Relaxed structures from a DFT study of F at the Σ5 (001) twist grain boundary in fcc Ir

They can include metastable forms and reference structures, such as a clean host or a free molecule. Learned potentials proposed many of the starting structures, and made any amorphous part.

A bicrystal and its third vector (FIr139), relaxed in r2SCAN:
140
Lattice="6.0794 6.0794 -0.0033 -6.0794 6.0794 0.0097 -1.2523 -2.4184 27.41" pbc="T T T"
Ir 0.001 0 0.864
Ir 0.001 6.081 0.862
Ir -1.231 2.446 1.172
Ir 1.232 3.637 1.172
Ir -2.445 4.85 1.172
Ir 3.636 4.849 1.172
Ir -3.636 7.312 1.18
Ir 2.445 7.309 1.17
Ir -1.231 8.524 1.181
Ir 1.232 9.713 1.17
Ir 0.605 1.812 3.001
Ir -3.038 3.042 3.043
Ir 3.041 3.04 3.041
Ir -0.607 4.268 3.005
Ir -4.268 5.476 3.004
Ir 1.811 5.476 3.003
Ir -1.813 6.685 3.012
Ir 4.268 6.686 3.002
Ir 0.606 7.893 3.002
Ir -0.606 10.348 3.011
Ir 0.002 0 4.94
Ir -1.205 2.434 4.941
Ir 1.202 3.647 4.937
Ir -2.436 4.874 4.94
Ir 3.644 4.877 4.939
Ir 0 6.081 4.94
Ir -3.645 7.286 4.947
Ir 2.434 7.286 4.94
Ir -1.205 8.516 4.948
Ir 1.206 9.724 4.938
Ir 0.623 1.822 6.861
Ir -3.033 3.04 6.875
Ir 3.039 3.04 6.86
Ir -0.622 4.26 6.87
Ir -4.257 5.457 6.864
Ir 1.823 5.458 6.86
Ir -1.824 6.699 6.866
Ir 4.263 6.703 6.857
Ir 0.619 7.905 6.86
Ir -0.623 10.34 6.87
Ir 0.005 0.006 8.781
Ir -1.201 2.43 8.794
Ir 1.212 3.643 8.789
Ir -2.431 4.879 8.793
Ir 3.643 4.872 8.783
Ir 0 6.081 8.778
Ir -3.649 7.284 8.797
Ir 2.432 7.281 8.784
Ir -1.207 8.515 8.796
Ir 1.208 9.728 8.786
Ir -1.821 0.61 10.717
Ir 0.605 1.805 10.748
Ir -3.037 3.045 10.691
Ir 3.029 3.011 10.696
Ir -0.599 4.265 10.728
Ir -4.264 5.484 10.745
Ir 1.801 5.475 10.715
Ir -1.816 6.684 10.732
Ir 0.609 7.895 10.707
Ir -0.599 10.349 10.709
Ir 3.611 4.837 12.52
Ir -1.194 8.546 12.55
Ir -1.236 2.437 12.565
Ir 1.234 3.626 12.563
Ir -4.849 3.655 12.563
Ir -2.438 4.855 12.555
Ir 2.436 7.314 12.556
Ir -3.487 7.365 12.647
Ir -0.156 -0.085 12.761
Ir 0.014 6.083 12.835
F -4.673 6.663 14.137
Ir -3.105 3.076 14.599
Ir 3.01 3.114 14.638
Ir -0.697 1.861 14.927
Ir -5.556 4.244 14.885
Ir 0.546 4.281 14.883
Ir -1.841 5.522 14.869
Ir 4.231 5.532 14.875
Ir 1.746 6.698 14.883
Ir -0.66 7.895 14.898
Ir -0.026 0.041 16.715
Ir -2.497 1.258 16.716
Ir 1.183 2.434 16.671
Ir -1.293 3.693 16.706
Ir -3.721 4.901 16.689
Ir 2.374 4.868 16.706
Ir -2.524 7.318 16.677
Ir 1.167 8.533 16.713
Ir -1.3 9.752 16.704
Ir -0.057 6.094 16.757
Ir -1.89 -0.584 18.63
Ir -0.656 1.861 18.624
Ir -3.102 3.067 18.632
Ir 2.976 3.058 18.626
Ir -5.531 4.279 18.627
Ir 0.544 4.276 18.643
Ir -1.908 5.5 18.637
Ir -4.306 6.71 18.624
Ir -0.673 7.941 18.628
Ir 1.777 6.713 18.651
Ir -2.491 1.264 20.549
Ir 2.386 4.893 20.548
Ir -0.059 0.022 20.559
Ir -4.946 2.448 20.551
Ir 1.151 2.449 20.553
Ir -1.278 3.679 20.554
Ir -3.708 4.892 20.564
Ir -0.058 6.084 20.554
Ir -2.488 7.329 20.564
Ir -1.276 9.762 20.558
Ir -1.88 -0.567 22.48
Ir -0.672 1.843 22.476
Ir -3.114 3.071 22.475
Ir 2.969 3.071 22.47
Ir -5.523 4.278 22.484
Ir 0.561 4.277 22.478
Ir -1.883 5.508 22.486
Ir -4.317 6.715 22.49
Ir 1.764 6.714 22.477
Ir -0.672 7.917 22.475
Ir -0.049 0.029 24.415
Ir -2.508 1.244 24.415
Ir -4.927 2.449 24.414
Ir 1.158 2.45 24.413
Ir -1.279 3.674 24.379
Ir -3.709 4.9 24.422
Ir 2.372 4.903 24.41
Ir -0.049 6.106 24.413
Ir -2.507 7.321 24.422
Ir -1.28 9.753 24.386
Ir -1.875 -0.596 26.246
Ir -0.683 1.866 26.243
Ir -3.085 3.078 26.246
Ir 2.994 3.08 26.246
Ir 0.528 4.272 26.242
Ir -0.681 7.947 26.24
Ir -5.549 4.269 26.254
Ir -1.875 5.487 26.253
Ir 1.76 0.636 26.547
Ir 1.761 6.716 26.552
